Simulation summary

[DFT (r2SCAN)] NbC (No. 194), (10-11) surface plane, half a layer of Nb termination above C (out of 3 C), C, half a layer of Nb, C, Nb, 2 Nb and 3 C and, on the other side, C termination above Nb, half a layer of Nb, 2 C (out of 3 C), C, half a layer of Nb and Nb: mean surface energy = 2.34 J/m², mean tensile surface stress averaged over directions = 2.9 N/m [experimental value: NbC (Fm-3m): mean surface energy = 2.35 J/m²]
[DFT (r2SCAN)] CaBe2Ge2-type LaPt2Ge2, (101) surface plane, 2 La termination above PtGe and, on the other side, PtGe termination above PtGe and PtGe: mean surface energy = 1.23 J/m², mean tensile surface stress averaged over directions = 1.0 N/m
[DFT (r2SCAN)] MgNiIr (Imma), (011) surface, ending in Ni2Ir over Mg and, on the other side, ending in Mg over Ir: mean surface energy = 2.01 J/m², mean tensile surface stress averaged over directions = 1.9 N/m
[DFT (r2SCAN)] cubic SrZrO3 (No. 221), (210) surface plane, ZrO2 termination above SrO and, on the other side, SrO termination above ZrO2: mean surface energy = 1.30 J/m², filled surface states above valence top = 0.28 eV, empty surface states below conduction bottom = 0.72 eV, mean tensile surface stress averaged over directions = 2.0 N/m
[DFT (r2SCAN)] Zr2As2TeSe (No. 44), (011) surface plane, Te termination above As and, on the other side, Se termination above As: mean surface energy = 0.43 J/m², mean tensile surface stress averaged over directions = 1.0 N/m
[r2SCAN+rVV10] C14H18Cu2N2O14 (No. 2), (010) surface plane, H (out of HO) termination above CH (out of CuCHO), 2 H, C, HO2N, 2 H, ON (out of HO2N), C, half a layer of H and CuCHO and, on the other side, half a layer of H termination above HO (out of HO2N), CuO (out of CuCHO), O, HO, O (out of HO) and 2 C: mean surface energy = 0.30 J/m², mean tensile surface stress averaged over directions = 0.1 N/m
[DFT (r2SCAN)] PbIn2S4 (No. 62), (101) surface plane, S termination above In and, on the other side, S termination above InS, S and PbS: mean surface energy = 0.49 J/m², filled surface states above valence top = 0.39 eV, mean tensile surface stress averaged over directions = 0.8 N/m
[DFT (r2SCAN)] SrIn (No. 43), (131) surface plane, 2 Sr termination above In and, on the other side, Sr termination above Sr and In: mean surface energy = 0.65 J/m², mean tensile surface stress averaged over directions = 0.2 N/m
[DFT (r2SCAN)] Sr2CaPd4Sb3 (No. 115), (001) surface plane, half a layer of Pd termination above Sr and, on the other side, half a layer of Pd termination above CaSb: mean surface energy = 0.72 J/m², mean tensile surface stress averaged over directions = 0.1 N/m
[DFT (r2SCAN)] Mn3AlC (No. 221), (100) surface plane, Mn2C termination above MnAl and, on the other side, MnAl termination above Mn2C: mean surface energy = 1.67 J/m², mean tensile surface stress averaged over directions = 2.0 N/m
[DFT (r2SCAN)] Sc8C2N3 (No. 12), (001) surface plane, 3 Sc termination above Sc and, on the other side, N termination above 3 Sc: mean surface energy = 1.82 J/m², mean tensile surface stress averaged over directions = -0.5 N/m
[DFT (r2SCAN)] NiTi4S8 (No. 12), (100) surface plane, 2 S termination above Ti and, on the other side, S termination above S and NiTi2: mean surface energy = 0.40 J/m², mean tensile surface stress averaged over directions = -0.2 N/m
[DFT (r2SCAN)] FeNb4S8 (No. 194), (10-11) surface plane, half a layer of S termination above half a layer of Fe, half a layer of S, 2 S and 4 Nb: mean surface energy = 1.07 J/m², mean tensile surface stress averaged over directions = 0.7 N/m
[DFT (r2SCAN)] BeZnSn2As4 (No. 121), (101) surface plane, half a layer of Sn termination above As: mean surface energy = 0.85 J/m², mean tensile surface stress averaged over directions = 0.9 N/m
[DFT (r2SCAN)] U2Pt2In (No. 127), (110) surface plane, U termination above 2 In and, on the other side, Pt termination above U2Pt2: mean surface energy = 1.41 J/m², mean tensile surface stress averaged over directions = 0.9 N/m
[DFT (r2SCAN)] ordered TiGe1.5Si0.5 (No. 51), (010) surface plane, TiGeSi termination above TiGe2 and, on the other side, TiGe2 termination above TiGeSi: mean surface energy = 1.78 J/m², mean tensile surface stress averaged over directions = 1.6 N/m
[DFT (r2SCAN)] Cr4As3 (No. 8), (20-1) surface plane, As termination above Cr and, on the other side, Cr termination above CrAs: mean surface energy = 0.91 J/m², mean tensile surface stress averaged over directions = 0.7 N/m
[DFT (r2SCAN)] LuNi4Au (F-43m), (110) surface, ending in 2 Ni over LuNi2Au and, on the other side, ending in LuNi2Au over 2 Ni: mean surface energy = 1.99 J/m², mean tensile surface stress averaged over directions = 1.7 N/m
[r2SCAN+rVV10] Eu2PI (No. 166), (10-11) surface plane, I termination above Eu and, on the other side, Eu termination above P: mean surface energy = 0.84 J/m², mean tensile surface stress averaged over directions = 0.3 N/m
[DFT (r2SCAN)] SrAuZn3 (No. 107), (112) surface plane, Au termination above SrZn2 and, on the other side, Zn termination above SrZn2: mean surface energy = 0.77 J/m², mean tensile surface stress averaged over directions = 0.7 N/m
[DFT (r2SCAN)] FeMo2S4 (No. 15), (20-1) surface plane, half a layer of S termination above Mo, Mo, half a layer of S, half a layer of S, 2 S and 2 S and, on the other side, half a layer of S termination above half a layer of S, Fe, Fe, Mo, Mo, 2 S, half a layer of S, 2 S, 2 S, Mo, Mo, Fe, Fe, Mo, Mo, 2 S, 2 S and 2 S: mean surface energy = 0.81 J/m², mean tensile surface stress averaged over directions = 0.6 N/m
[DFT (r2SCAN)] Mn5Ge (No. 65), (110) surface plane, Mn termination above Mn, Mn and Ge and, on the other side, Mn termination above Mn and Ge: mean surface energy = 1.72 J/m², mean tensile surface stress averaged over directions = 0.4 N/m
[DFT (r2SCAN)] Ca2Au3GaAl4 (No. 115), (100) surface plane, CaAu2Al2 termination above CaAuGaAl2 and, on the other side, CaAuGaAl2 termination above CaAu2Al2: mean surface energy = 1.07 J/m², mean tensile surface stress averaged over directions = 1.0 N/m
[DFT (r2SCAN)] La3Ni2In3 (No. 12), (100) surface plane, In termination above La and, on the other side, LaIn termination above In: mean surface energy = 0.68 J/m², mean tensile surface stress averaged over directions = 1.3 N/m
[DFT (r2SCAN)] Sr3Ir4Sn4 (No. 217), (100) surface plane, half a layer of Sr termination above 2 Ir: mean surface energy = 1.20 J/m², mean tensile surface stress averaged over directions = 0.2 N/m
[DFT (r2SCAN)] ErPtIn (No. 189), (11-21) surface plane, Pt0.5In (out of PtIn) termination above Er and, on the other side, 0.5 Pt (out of PtIn) termination above 2 Pt: mean surface energy = 1.27 J/m², mean tensile surface stress averaged over directions = 1.1 N/m
[r2SCAN+rVV10] Ba8As5Se (No. 82), (101) surface plane, half a layer of As termination above Ba and Se and, on the other side, half a layer of As termination above Ba, As, 2 Ba, As, Ba, As, Ba and As: mean surface energy = 0.76 J/m², mean tensile surface stress averaged over directions = -0.2 N/m
[DFT (r2SCAN)] Sr3Ag2 (No. 148), (01-12) surface plane, Sr termination above Ag and, on the other side, Ag termination above Sr: mean surface energy = 0.53 J/m², mean tensile surface stress averaged over directions = 0.2 N/m
[DFT (r2SCAN)] Cs2Cu3SnF12 (R-3m), (0001) surface, ending in Cs over 3 F and, on the other side, ending in 3 F over 3 Cu: mean surface energy = 0.20 J/m², empty surface states below conduction bottom = 0.28 eV, mean tensile surface stress averaged over directions = 0.1 N/m
[r2SCAN+U] MnGa2F6 (No. 15), (110) surface plane, F termination above Ga and F and, on the other side, MnF termination above 2 F: mean surface energy = 0.51 J/m², filled surface states above valence top = 0.42 eV, empty surface states below conduction bottom = 0.17 eV, mean tensile surface stress averaged over directions = 0.4 N/m
[DFT (r2SCAN)] YSc4Zn5 (No. 123), (100) surface plane, YSc4 termination above 5 Zn and, on the other side, 5 Zn termination above YSc4: mean surface energy = 1.57 J/m², mean tensile surface stress averaged over directions = 1.2 N/m
[r2SCAN+rVV10] ordered Sn0.25Ge0.75Te (No. 160), (10-11) surface plane, 2 Ge termination above 2 Te and, on the other side, 2 Te termination above Sn: mean surface energy = 0.37 J/m², mean tensile surface stress averaged over directions = 0.1 N/m